Computed values

an O vacancy with 2 N in place of 2 O beside it near the interface of monoclinic HfO2(001) on amorphous SiO2, 0.2 Å into the monoclinic HfO2 from interface 1; DFT-r2SCAN (remark: one site in one model; a metastable level in HSE06; involves a charge at which two N have bonded as N2 or its anion; the defect moves or rebonds away from this site; its depth differs with its charge; the same calculation in HSE06 missed its lab check); transition level above valence band of monoclinic HfO2 (+6/+5) 1.52 eV